rev-vdW-DF2//r²SCAN+rVV10 run on clean GaN(11-20) surface, reaction AlCH3(g) → AlCH3* (adsorption of a growth species), slab area 1.14 nm² per cell (remark: not checked against measurements) finished: adsorption energy (negative if bound) = -2.72 eV
r²SCAN+rVV10 run on clean GaP(001)-2×4 with mixed dimers, reaction P2(g) → P2* (adsorption of a growth species), slab area 2.36 nm² per cell (remark: not checked against measurements; a bond of the slab itself opens) finished: adsorption energy (negative if bound) = -3.52 eV
HSE06-D3//r²SCAN+rVV10 run on adsorbed AlCl3 on 4H-SiC(000-1):H with every surface C site bearing one H, molecular adsorption, coverage 1.02 nm⁻² (remark: not checked against measurements) finished: adsorption energy (against half a free Al2Cl6 molecule) = 0.05 eV
rev-vdW-DF2//r²SCAN+rVV10 run on AlMe2Cl adsorbed on bare monoclinic ZrO2(-111), molecular adsorption, coverage 0.75 nm⁻² (remark: not checked against measurements) finished: adsorption energy (against half a free [AlMe2Cl]2 molecule) = -1.81 eV
r²SCAN+rVV10 run on AlMe2Cl adsorbed on zinc-blende ZnS(110), with one H2S for each top Zn, a third of them split into SH and H, molecular adsorption, coverage 0.82 nm⁻² (remark: not checked against measurements) finished: adsorption energy (against half a free [AlMe2Cl]2 molecule) = -0.59 eV
RPBE//r²SCAN+rVV10 run on clean Ge(001)-(2×1) surface, reaction GaCl(g) → GaCl* (adsorption of a growth species), periodic surface cell, 2.56 nm² (remark: not checked against measurements) finished: adsorption energy (negative if bound) = -0.52 eV
RPBE on rescaled rev-vdW-DF2 geometries run on surface-bound C atom on the Si-terminated Mo3Si(110) slab, 1.5 C atoms per nm², energetically preferred site (remark: the same calculation in rev-vdW-DF2 missed its lab check on pure metals) finished: adsorption energy (C taken from gaseous CH4 minus 2 H2, negative if exothermic) = 2.70 eV
RPBE-D3(0) on r²SCAN+rVV10 geometries run on one H2 molecule on free-standing pristine monolayer h-BN (remark: r2SCAN+rVV10 missed its lab check on the few such cases measured) finished: adsorption energy (in its physisorption well, negative if bound) = -0.059 eV